| Crystal | Functional | Remark | Rate constant k(25 °C) per path for descent of the step by the exchange mechanism [s⁻¹] | Rate constant k(100 °C) per path for descent of the step by the exchange mechanism [s⁻¹] | Rate constant k(250 °C) per path for descent of the step by the exchange mechanism [s⁻¹] | Rate constant k(400 °C) per path for descent of the step by the exchange mechanism [s⁻¹] |
|---|---|---|---|---|---|---|
| a single Ta adatom at a B step (with a triangular microfacet) of Re(0001) | transition-state theory on RPBE with r²SCAN+rVV10's prefactor | the same calculation in r2SCAN+rVV10 missed its lab check on barriers; the prefactor is assumed, and may be tenfold off | 0.00065 | 0.83 | 2900 | 260000 |
| Ru adatom at a close-packed V(110) step | transition-state theory on PBEsol | the same calculation in r2SCAN+rVV10 missed its lab check on barriers; the prefactor is assumed, and may be tenfold off | 2.3e+07 | 2.2e+08 | 2.9e+09 | 1.2e+10 |
| a single Fe adatom at a B step (with a triangular microfacet) of Au(111) | transition-state theory on PBEsol with r²SCAN+rVV10's prefactor | the same calculation in r2SCAN+rVV10 missed its lab check on barriers; the prefactor is assumed, and may be tenfold off; only a scale, as the barrier is under 3 kT | 1.6e+11 | 2.9e+11 | 5.5e+11 | 7.8e+11 |
| lone Mn adatom at a square-microfaceted A step on Ru(0001) | transition-state theory on r²SCAN+rVV10 with PBEsol's prefactor | this method missed its lab check on barriers; the program warned about an electronic state; the slab's magnetism may be an artefact; the prefactor is assumed, and may be tenfold off | 0.014 | 10 | 19000 | 1.2e+06 |